DFT results

DD-r2SCAN gives the In_Ge–Li_i center in alpha-germanium (lowest-energy configuration for each charge state) a relaxation volume of the defect with charge 0 of 17.8 Å³, a dE_f/dε for biaxial strain in the (001) plane, tension positive, q = 0 of -107 meV/%, a strain derivative of the defect formation energy for uniaxial stress along [110] (tensile strain positive), charge state 0, minimum over defect orientations of -59 meV/% and a rate of change of the formation energy with uniaxial-stress tensile strain along [110], q = 0, highest value over orientations of -46 meV/%. DD-r2SCAN predicts that the N_O–Li_i center in α-quartz silicon dioxide (lowest-energy configuration for each charge state) (remark: not checked against measurements) has a relaxation volume of the defect with charge 0 of 11.9 Å³, a dE_f/dε for biaxial strain in the (001) plane, tension positive, q = 0 of -61 meV/%, a strain derivative of the defect formation energy for uniaxial stress along [100] (tensile strain positive), charge state 0, minimum over defect orientations of -37 meV/% and a rate of change of the formation energy with uniaxial-stress tensile strain along [100], q = 0, highest value over orientations of -20 meV/%. HSE06 gives the Sn_Ga–Zn_Ga center in zinc-blende gallium(III) arsenide (lowest-energy configuration for each charge state) a relaxation volume of the defect with charge 0 of 10.3 Å³, a lowest (most negative or least positive) strain derivative of the formation energy among defect orientations, (001) biaxial tension, q = 0 of -54 meV/%, a maximum dE_f/dε over defect orientations for biaxial tensile strain in the (001) plane, charge state 0 of -52 meV/%, a strain derivative of the defect formation energy for uniaxial stress along [110] (tensile strain positive), charge state 0, minimum over defect orientations of -27 meV/% and a rate of change of the formation energy with uniaxial-stress tensile strain along [110], q = 0, highest value over orientations of -26 meV/%. r2SCAN predicts that the Cl_O–Ga_Al center in corundum (aluminum oxide) (lowest-energy configuration for each charge state) (remark: not checked against measurements) has a V_rel (q = +1, EF = VBM) of 14.4 Å³, a relaxation volume in charge state +1 with the Fermi level at the conduction band minimum of 22.3 Å³, a change in formation energy per unit tensile biaxial strain in the (001) plane for charge state +1 with the Fermi level at the valence band maximum of -278 meV/%, a strain derivative of the defect formation energy for uniaxial stress along [100] (tensile strain positive), charge state +1, EF at the VBM, minimum over defect orientations of -116 meV/% and a formation energy change per unit tensile strain under [100] uniaxial stress, highest value over orientations, q = +1, EF at the valence band maximum of -87 meV/%.